First-principles data

According to r2SCAN+rVV10, KSrVO4 (space group Pnma) has a ρ of 3.79 g/cc, an energy relative to the most stable decomposition products of -41 meV/atom and a cohesive energy per atom of 5.66 eV per atom. At the Boltzmann equation in r2SCAN, with Zn's mass set to 9 level, ZnLiBO3 (space group #9) (temperature: 300, grain: 20, mass of: Zn, mass: 9.0) shows a mean LTC at room temperature and 20 nm grain size from BTE calculations with the r2SCAN meta-GGA after changing one element's atomic mass of 3.51 W m-1 K-1.